Within r²SCAN+rVV10, a polar Pca2_1 HfO2(111) slab between the (0001) faces of two ruthenium electrodes shorted together (4 cation planes thick, hcp Ru strained to fit the film, abrupt single-domain model, polarization counted from cubic fluorite, at the interface that the polarization points toward) (remark: not checked against measurements) is found to have a distance from the film's outermost cations to the electrode's first plane of 2.79 Å, a buckling of the electrode's first plane of 0.16 Å, a Bader charge of the nearer half of the electrode of -0.83 e/nm², a mean Bader charge of the film's outermost O of -1.27 e and a greatest height of the film's O beyond its outermost cations of 0.78 Å.

a polar Pca2_1 Hf0.5Zr0.5O2(001) slab between the (110) faces of two tungsten electrodes shorted together (6 cation planes thick, ordered alloy, bcc W strained to fit the film, abrupt single-domain model, polarization counted from cubic fluorite, at the interface that the polarization points toward) was studied in r²SCAN+rVV10 (remark: not checked against measurements), where its areal density of contacts from the film's O to the electrode's W equals 8.8 per nm², its shortest length of contacts from the film's O to the electrode's W equals 2.02 Å, its mean length of contacts from the film's O to the electrode's W equals 2.09 Å, its areal density of contacts from the film's Zr to the electrode's W equals 15.1 per nm², its shortest length of contacts from the film's Zr to the electrode's W equals 2.81 Å and its mean length of contacts from the film's Zr to the electrode's W equals 3.25 Å.

Within rev-vdW-DF2, CHCHCHCCHCO* → CCHCHCCHCO* + H* on Ir(111) (remark: not checked against measurements) is found to have a reaction energy (each species adsorbed separately) of 0.03 eV.

Within transition-state theory on HSE06-D3(BJ)//r²SCAN+rVV10, the reaction O-H* + Hf(NMe2)4 → O-Hf(NMe2)3* + HNMe2 (Hf(NMe2)4 = tetrakis(dimethylamido)hafnium) at a full inhibitor layer of (dimethylamino)trimethylsilane (bound by SiMe3(NMe2) + H* → SiC3H9* + C2H7N; 2.7 per nm²) on amorphous Al2O3 surface with an OH density of 7.2 nm⁻² (10 Pa gas pressure, 1.11 nm² cell) (remark: not checked against measurements; one patch of a glass that a learned potential made; the slab has a lower form; with estimated vibrations) is found to have a log10 of the net rate per site in s⁻¹, ignoring competing reactions (150 °C) of -21.4, a log10 of the net rate per site in s⁻¹, ignoring competing reactions (250 °C) of -18.4 and a log10 of the net rate per site in s⁻¹, ignoring competing reactions (350 °C) of -16.3.

the formation of the HOCO⁺/CH3⁻ ion pair in electron collisions with free AcOH molecules (parent molecule: acetic acid) was studied in CCSD(T)//ωB97X-D3(BJ) (remark: not checked against measurements), where its thermochemical threshold energy at 0 K equals 11.99 eV.

Within r²SCAN ΔSCF, Si on C's site next to interstitial N in 4H-SiC (P63mc) (4H polytype, charge +1, on the C site with 4 Si at 1.88 to 1.90 Å, atom: N with 3 Si at 1.68 to 1.69 Å, part of the defect) (remark: such values missed their lab check) is found to have a core-level N 1s binding-energy shift (relative to N on C's site at charge +1) of -2.51 eV, an initial-state part of the N 1s shift (relative to N on C's site at charge +1) of -2.75 eV and a final-state (screening) part of the N 1s shift (relative to N on C's site at charge +1) of 0.24 eV.

The band of the rock of CH3 bonded to Si (the highest in wavenumber of 3 such; 3 modes per cell) at the reacting site after the step O-H* + SiMe3(OEt) → O-SiMe3* + EtOH on a-SiO2 (4.1 OH/nm²) (1.5 nm² surface cell) was studied in GGA-PBEsol (remark: not checked against measurements; one small patch, and a learned potential made the glass; the product may have lower forms), where its infrared intensity (per cell, field normal to the surface) equals 83 km/mol.

An O atom (neighbours Zn at 1.96 Å (which has 4 O), Zn at 1.98 Å (4 O), In at 2.19 Å (6 O), In at 2.22 Å (4 O); 2.51 Å from the defect) at an O vacancy (charge 0; the missing O was bonded to 2 In and 1 Zn; nearest metals In at 1.6 Å, In at 1.7 Å, Zn at 2.2 Å, Ga at 3.2 Å and Zn at 3.3 Å) in low-density amorphous InGaZnO4 (5.24 g/cm³) (1 eV smearing, energy calibration from the experimental ZnO peak position) was studied in LAK with a full core hole on r²SCAN geometries (remark: such values missed their lab check; a learned potential made the glass), where its onset of the O K-edge absorption (where the cross-section reaches 0.25 Mb) equals 531.66 eV, its centroid of the O K-edge absorption (over 528 to 548 eV) equals 538.29 eV, its peak energy of the O K-edge absorption (1st of 2 peaks) equals 533.3 eV and its peak energy of the O K-edge absorption (2nd of 2 peaks) equals 538.1 eV.

a doubly H-occupied O vacancy in amorphous indium gallium zinc oxide (In:Ga:Zn = 2:1:1) (averaged over sites, E_F = CBM, ½O2 and ½H2 references) was studied in r²SCAN (remark: a learned potential made the glass; not checked against measurements), where its formation energy (charge +2) equals 2.48 eV and its formation energy (charge 0) equals 4.10 eV.

Within optB88-vdW//rev-vdW-DF2, Co(CH2CHCH2)(CO)3* → Co(CH2CHCH)(CO)3* + H* on Si-precovered Co/Si-terminated CoSi(100) (14.1 Si/nm²) (supercell area of 1.56 nm²) (remark: the same calculation in rev-vdW-DF2 missed its lab check on clean surfaces' barriers; the surface itself rearranges) is found to have an energy of the transition state relative to the gas-phase reactant of 0.01 eV.

Within r²SCAN, monoclinic (P21/c) Hf0.5Zr0.5O2 with Ba on 3.12% of the cation sites and compensating vacancies on 1.56% of the O sites (clamped to the polar phase's (111) plane at +3% biaxial strain, in its own lowest orientation, one quasi-random Zr16Hf15BaO63 cell) (remark: not checked against measurements) is found to have a theoretical band gap (counting any defect levels) of 4.35 eV.

Within PBE0-D3(BJ), the gas-phase reaction GeCl3(NHiPr) → GeCl3(NH2) + propene (remark: not checked against measurements) is found to have a reaction enthalpy at 298 K of 81.8 kJ/mol and a reaction entropy at 298 K and 1 bar of 182 J/(mol K).

The reaction I* + H* → HI(g) (recombinative desorption) at the two atoms of one dimer (Ge-I and Ge-H) on otherwise H-terminated Si(001)-(2×1) (2.36 nm² supercell) was studied in r²SCAN+rVV10 (remark: not checked against measurements), where its reaction energy (to the separated products) equals 2.53 eV.

Within HSE, substitutional Fe on the In site in bixbyite indium oxide (Ia-3) (charge 0, spin 5/2, on the In site with 6 O at a mean 2.19 Å, about C2 symmetry, nucleus: Fe with 6 O at 2.02 to 2.16 Å, part of the defect and with the most spin) (remark: transition-metal guests' couplings missed their lab check; the orbital term is left out, and may be large) is found to have an isotropic ⁵⁷Fe hyperfine coupling a of -21.0 MHz and an axial ⁵⁷Fe hyperfine coupling b (A∥ = a + 2b) of -0.05 MHz.

Within r²SCAN+rVV10, the reaction MoO2Cl2 → MoO2Cl* + Cl* on hydroxylated monoclinic ZrO2(-111), with 4.5 bridging OH per nm² (1.33 nm² cell) (remark: this method missed its lab check on barriers; other bonds change too) is found to have a transition-state energy (relative to the separated reactants) of -2.08 eV.

gaseous Sn(SiH3)2⁻ (doublet, anion of: bis(silyl)tin) was studied in ωB97X-D3(BJ), where its Sn-Si distance (center to ligand) equals 2.582 Å and its Si-Sn-Si angle equals 85 degrees.

the gas-phase reaction AlMe2(nPr) → AlMe2 + nPr was studied in r²SCAN-D4//PBE0-D3(BJ) (remark: not checked against measurements), where its bond dissociation enthalpy at 298 K equals 296.1 kJ/mol.

Within r²SCAN, interstitial F in trimolybdenum silicide (Mo3Si) (Pm-3n) (energetically preferred site, F with 1 Si and 3 Mo neighbors) is found to have a shortest F-Si distance of 1.76 Å, a shortest F-Mo distance of 2.10 Å and a distance of F from the nearest ideal Si site of 1.34 Å.

Within r²SCAN, an O atom (bonded to 1 In, 1 Ga and 2 Zn; 3.62 Å from the defect) at an O vacancy holding two H (charge 0; as two H on metals; the missing O was bonded to 3 In and 1 Zn; nearest metals In at 2.0 Å, In at 2.5 Å, Zn at 2.5 Å, In at 2.7 Å and In at 2.8 Å) in amorphous oxide with a metal composition of In:Ga:Zn = 5:1:3 (remark: such values missed their lab check; a learned potential made the glass; includes a lasting rearrangement of the glass) is found to have a quadrupole coupling C_Q of ¹⁷O of 2.30 MHz and a field-gradient asymmetry η of 0.77.

Within DD-RSH-CAM, interstitial Cu in ordered Hf0.5Zr0.5O2 (Cmmm) (remark: this charge state isn't settled) is found to have a distance from the Cu atom to its nearest neighbour, O (charge +3) of 1.85 Å, a distance from the Cu atom to its nearest neighbour, O (charge +2) of 1.85 Å, a distance from the Cu atom to its nearest neighbour, O (charge +1) of 2.00 Å and a distance from the Cu atom to its nearest neighbour, O (charge 0) of 2.00 Å.

Within r²SCAN, I migration by the interstitial mechanism in Rh (Fm-3m) (on the way I takes a site of Rh and pushes that atom out, at the highest saddle for diffusion in three dimensions, I next to 12 Rh, host Rh displaced off the lattice sites) is found to have a shortest I-Rh distance of 2.60 Å and a distance of I from the nearest ideal Rh site (a vacated one) of 0.09 Å.

the gas-phase dissociation Et2S2⁻ → CH3CH2SS⁻ + C2H5 (parent molecule: diethyl disulfide) was studied in ωB97M-V//ωB97X-D3(BJ) (remark: not checked against measurements), where its dissociation energy at 0 K equals 0.92 eV.

An O atom (bonded to 3 In; 3.40 Å from the defect) at an O vacancy holding one H (charge +1; as H on metal; the missing O was bonded to 3 In and 1 Ga; nearest metals Ga at 1.9 Å, In at 2.2 Å, In at 2.4 Å, In at 2.5 Å and Ga at 3.4 Å) in amorphous oxide with a metal composition of In:Ga:Zn = 2:1:2 was studied in r²SCAN (remark: not checked against measurements; a learned potential made the glass; without the cell's charged background, about 0.2 eV higher per unit of positive charge; with the core hole its sign may differ), where its initial-state O 1s binding-energy shift (relative to its element's mean in the defect-free film) equals 0.00 eV and its initial-state O 1s binding-energy shift (relative to the same atom without the defect) equals 0.15 eV.

Within r²SCAN+rVV10, hydroxyl-terminated anatase TiO2(001) (4.7 μ1-OH nm⁻²) after HF adsorption at 6.2 nm⁻² (1.28 nm² supercell) (remark: a rebuilt layer, which a real surface needn't reach; from a provisional projection) is found to have a mean ICOHP of the intact back bonds to Ti before the modification (surface O bonded to 1 H of the added atoms) of -6.32 eV and a mean ICOHP of the intact back bonds to Ti after the modification (surface O bonded to 1 H of the added atoms) of -2.62 eV.

the gas-phase dissociative ionization e⁻ + SiHMe2Cl → SiHMeCl + CH3⁺ + 2 e⁻ was studied in CCSD(T)//ωB97X-D3(BJ) (remark: not checked against measurements), where its thermochemical threshold energy at 0 K equals 13.74 eV.

The reaction GeH4(g) + Cl* → GeH3* + HCl(g) (exchange with a surface group; the two bonds swap partners) at a surface Si atom that is rebonded to a step on Cl-covered Si(001)-2×1 with rebonded SB steps (4.73 nm² cell) was studied in transition-state theory on HSE06-D3(BJ)//r²SCAN+rVV10 (remark: not checked against measurements), where its log10 of the rate of crossing the barrier in s⁻¹ (from the gas at 1 Torr, per free site, 400 °C) equals -7.5, its log10 of the rate of crossing the barrier in s⁻¹ (from the gas at 1 Torr, per free site, 600 °C) equals -4.9, its log10 of the rate of crossing the barrier in s⁻¹ (from the gas at 1 Torr, per free site, 800 °C) equals -3.3, its log10 of the rate of crossing the barrier in s⁻¹ (from the gas at 1 Torr, per free site, 1000 °C) equals -2.1, its log10 of the rate constant of crossing the barrier in s⁻¹ (from the adsorbed state, 400 °C) equals -0.1 and its log10 of the rate constant of crossing the barrier in s⁻¹ (from the adsorbed state, 600 °C) equals 2.8.

Within LAK on r²SCAN geometries, a Ga atom (bonded to 4 O; 3.13 Å from the defect) at an O vacancy holding one H (charge -1; as H on metal; the missing O was bonded to 3 Ga; nearest metals Ga at 1.3 Å, Ga at 1.8 Å, Ga at 2.5 Å, Ga at 3.0 Å and Ga at 3.1 Å) in amorphous-phase Ga2O3 (remark: such values missed their lab check; a learned potential made the glass; metals trap two of the electrons, and in HSE06 such forms are almost never as stable as charge +1) is found to have a quadrupole coupling C_Q of ⁷¹Ga of -15.5 MHz.

Within LDA, perovskite SrTiO3 with 1 Zr for Ti in 4 formula units ((111) film at -2% biaxial strain, space group P1, pseudocubic axes a ≤ b ≤ c) (remark: the same calculation in PBEsol on the r2SCAN+rVV10 structure missed its lab check; for one orientation of the dopants) is found to have an optical permittivity along a of 5.79, an optical permittivity along b of 5.80 and an optical permittivity along c of 5.71.

Within PBE0-D3(BJ)//ωB97X-D3(BJ), the Zr(OH)3⁻ + Cl dissociation channel of electron attachment to an isolated ZrCl(OH)3 molecule (remark: not checked against measurements) is found to have a thermochemical threshold energy at 0 K of 4.88 eV.

Within ωB97M-V//ωB97X-D3(BJ), gaseous RuS2⁺ (rearranged, cation of: ruthenium disulfide) (remark: spin-contaminated) is found to have a ground-state spin multiplicity of 2.

Within HISS, near-interface trivalent silicon (two Si back bonds, one O back bond), HfO2/SiO2 bilayer on Si(001) (0.6 Å into the Si from interface 1, the upper (001) face of Si against SiO2, total charge 0, reaction: Si-Cl + H2O → Si-OH + HCl) (remark: one path at one site in one model; the bonds that change differ from those named; not checked against measurements) is found to have an energy of the initial state relative to the neutral passivated site alone and H2O in the gas of 1.90 eV, an energy of the transition state relative to the neutral passivated site alone and H2O in the gas of 2.34 eV and an energy of the final state relative to the neutral passivated site alone and H2O in the gas of -0.85 eV.

Within RPBE//r²SCAN+rVV10, the reaction IMe → C5H7N2* + H* (by C-H scission; IMe = 1,3-dimethylimidazol-2-ylidene) on clean (110) surface of tungsten (surface cell area 1.13 nm²) (remark: r2SCAN+rVV10 missed its lab check on barriers) is found to have an activation barrier (from the adsorbed state) of 1.15 eV and a transition-state energy (relative to the separated reactants) of -0.73 eV.